r2SCAN meta-GGA predicts that SnGe5N8 [Pm] (-3.6% biaxial strain in the (001) plane) has a calculated band gap of 2.1 eV. DFT (PBEsol) gives B20 CoSi [P213] (-3% uniaxial strain along [001]) an energy relative to the unstrained cell of 10.59 meV/atom and a uniaxial stress, positive in tension of -10.77 GPa. DFT (PBE) predicts that KO4I [F-43m] (remark: doubtful) has a hole mass (harmonic mean over directions) of 2.790 m_e. PBE+D3(BJ) predicts that MoReS2Te2 [P-6m2] (at a pressure of 4.5 GPa) has a change in volume of -6.822 %.